Calculated properties

1. nitrogen substituting for oxygen in amorphous InGaZnO4 with a low density of 4.75 g/cm³, parent site O, CN = 3: Ga (1.82 Å), In (2.15 Å), In (2.16 Å): HSE06 (remark: a learned potential made the glass; not checked against measurements, and a related check on crystals missed; a single hole may be bound too weakly; one site in one model) transition level below conduction band (+1/0) 1.84 eV, transition level below conduction band (0/-1) 0.79 eV, transition level above valence band (+1/0) 0.85 eV, transition level above valence band (0/-1) 1.90 eV
2. alpha-quartz SiO2, O–Zr defect pair (O_i–Zr_Si), charge +2, spin 1, about C1 symmetry, nucleus: O with 1 O at 1.22 Å and 1 Si at 1.91 Å, 1.22 Å from the atom with the most spin: r²SCAN on HSE06 geometries quadrupole coupling eQVzz/h of ¹⁷O -10.1 MHz, net spin on the atom (in its Voronoi cell) 0.702 electrons